DFT results

r2SCAN meta-GGA gives glassy (SiO₂)₀.₈₂₄(Ta₂O₅)₀.₁₇₆ (remark: a learned potential made the glass) a calculated gap with tail states of 4.15 eV.

HSE06 hybrid DFT gives glassy (SiO₂)₀.₅₇₁(Al₂O₃)₀.₂₅₇(Ta₂O₅)₀.₁₇₁ (remark: a learned potential made the glass) a calculated gap with tail states of 4.99 eV.